Calculated properties

| formula | symmetry | system | theory | result | lab value |
|---|---|---|---|---|---|
| AgMoO2(AsO4) | Pnma, No. 62 | - | DFT (r2SCAN) | atomic volume 13.9 Å^3/atom | - |
| CaCl2-type PtO2 | - | - | DFT (r2SCAN) | density 11.73 g/cm³; energy above the convex hull of competing phases -171 meV atom⁻¹; cohesive energy E_c 4.41 eV/atom | PtO2 (P-3m1): density 10.2 g/cm³ |
| LiTiTe2 | P-3m1, No. 164 | - | r2SCAN+rVV10 | E_f -0.98 eV/atom | - |
| CoSeBr | Pmmn, No. 59 | - | r2SCAN+rVV10 | atomic volume 20.9 Å^3/atom | - |
| YScBrCl2 | C2/m, No. 12 | - | r2SCAN+rVV10 | density 3.52 g/cm³; energy above the convex hull of competing phases 19 meV atom⁻¹; cohesive energy E_c 4.53 eV/atom | - |
| K2Mg2O3 | P21/c | - | hybrid DFT (HSE06) | calculated band gap E_g 4.70 eV | - |
| cubic Sc2O3 | Ia-3, No. 206 | gap: HSE06, wavelength: 589, thickness: 500 | r2SCAN+rVV10 with independent particles and HSE06's gap, at long wavelengths | independent-particle refractive index in the long-wavelength limit 1.98; long-wavelength birefringence in the independent-particle approximation 0.000 | refractive index 1.91 |
| BiSI | Pmmn, No. 59 | - | r2SCAN+rVV10 | density 5.77 g/cm³; cohesive energy E_c 2.81 eV/atom | BiSI (paraelectric phase I, Pnma): density 6.75 g/cm³ (X-ray density) |